Rb2Hg2TeSe (C2/m) by PET-MAD-S 1.6 (machine-learned potential) (remark: without LO-TO splitting) → highest phonon wavenumber at q = 0 (without LO–TO splitting) 247 1/cm
Sr3Ga3Ge2SbO14 (P321), +3% biaxial strain in the (0001) plane, other dimensions held by DD-RSH-CAM → calculated Eg^dir 6.928 eV